Calculated properties

[HSE06 on r2SCAN geometries] amorphous In-Zn oxide (In:Zn = 2:1), O atom (bonded to 4 In at 2.17 to 2.36 Å), defect-free, quenched sample 8 (remark: such values missed their lab check; a learned potential made the glass): electric quadrupole coupling constant C_Q of the O-17 nucleus = 2.01 MHz
[r2SCAN+rVV10] nonpolar orthorhombic Pbcn polymorph of Hf0.75Zr0.25O2 at an Ti cation fraction of 3.12%, zero external stress, random alloy modelled by one Hf23Zr8TiO64 SQS: effective coordination number of oxygen = 2.9, average bond length lav of O = 2.079 Å
[B2GP-PLYP-D3(BJ)//ωB97X-D3(BJ)] gas-phase dissociative electron attachment e⁻ + CrO2H(NMe2) → Cr(O)H(NMe2)⁻ + O (remark: not checked against measurements; the double hybrid and the other functionals disagree): Eth (thermochemical, 0 K) = 5.60 eV
[RPBE on r2SCAN geometries] TiB2 in P6/mmm, dissolved Li, rich limits set by the pure elements or spontaneous vacancies, ignoring other compounds (remark: not checked against measurements; may not be converged with the cell's size; this route is in doubt): Ti-rich equilibrium activation enthalpy of interstitial diffusion, with its most stable site as the zero of energy = 3.64 eV, B-rich equilibrium activation enthalpy of interstitial diffusion, with its most stable site as the zero of energy = 6.75 eV
[DFT (LDA)] bilayer of H-MoSeTe (Se-Mo-Te from the bottom) on H-MoSeTe (Te-Mo-Se from the bottom) in AbA BaB stacking, site letters run upward through the stack, cations lowercase and anions uppercase (remark: not checked against measurements): vacuum-aligned VBM (upper-side vacuum) = -4.345 eV, CBM energy referenced to the top-surface vacuum level = -3.805 eV
[r2SCAN+rVV10] fluorinated α-Al2O3(0001), with 5.1 terminal F and 5.1 bridging F per nm², etch step *AlF2 + *O + HF(g) + HF(g) → *AlF2-F + *O-H + HF(g) (HF splitting its H-F bond over AlF2 and O, with a second HF as the proton's relay), 1.37 nm² cell (remark: not checked against measurements): pre-reaction coadsorption energy of the two molecules (negative values indicate binding) = -1.64 eV, E(separated products) − E(separated reactants) at the best site found = -0.79 eV
[r2SCAN on HSE06 geometries] anatase TiO2 in I4_1/amd, Ni_Ti, charge -1, spin 1/2, about D2d symmetry, nucleus: Ti with 6 O at 1.85 to 1.99 Å, 3.75 Å from the atom with the most spin, mean of 4 alike: Voronoi atomic spin population ρ = 0.015 electrons
[DFT-r2SCAN] non-crystalline In-Ga oxide of metal composition In:Ga = 1:2, In atom (bonded to 6 O at 2.10 to 2.48 Å), non-defective cell, melt-quench realization 7 (remark: such values missed their lab check, which had only other elements; a learned potential made the glass): ¹¹⁵In NQCC (C_Q) = 340 MHz, electric field gradient asymmetry parameter = 0.26
[ωB97M-V/SMD//B3LYP-D4] aqueous Si–Si bond cleavage in SiH2(OH)-SiH3 (a cluster model of silicon) by H2O with the assistance of H3PO4, 3 more waters included explicitly, 1 mol dm⁻³ etchant, proceeds directly with no adduct (remark: this method missed its lab check): ΔG‡ at 25 °C (maximum rise in G from the reactants or any prior minimum) = 114.4 kJ mol⁻¹, log10 of the Eyring rate constant per bond (s⁻¹) at 25 °C and 1 M etchant = -7.2, log10 of the dilute-limit bimolecular TST rate constant per bond in M⁻¹ s⁻¹ at 25 °C = -7.2
[DFT-HSE06] wurtzite AlN in P63mc, Ga on Al's site next to Li on Al's site, charge 0, spin 1, about Cs symmetry, nucleus: N with 3 Al at 1.83 to 1.86 Å and 1 Li at 1.90 Å, 3.4 Å from the atom with the most spin, mean of 2 alike: integrated p spin density inside the atomic PAW sphere = 0.059 electrons
[DLPNO-CCSD(T)/CBS//B3LYP-D4 plus ωB97M-V/SMD solvation] oxidation of the Si–H bond in SiH3-H by H2SO5 in aqueous solution, +3 explicit H2O, [preassociated etchant] = 1 M, one-step oxidation (remark: this method missed its lab check; the change with temperature is unreliable; B3LYP-D4 and ωB97M-V disagree, so the saddle may be misplaced): log10 of the pseudo-first-order Eyring rate constant per bond in s⁻¹ at 80 °C and 1 mol/L preassociated etchant = -6.9, log10 of the pseudo-first-order Eyring rate constant per bond in s⁻¹ at 130 °C and 1 mol/L preassociated etchant = -5.2
[optB88-vdW//rev-vdW-DF2] AlCl2I* → AlClI* + Cl* step on a θ-CuAl2(101) slab with mixed Al/Cu termination (remark: this method puts whole depositions too far uphill): reaction energy at infinite separation of the adsorbed species = 0.03 eV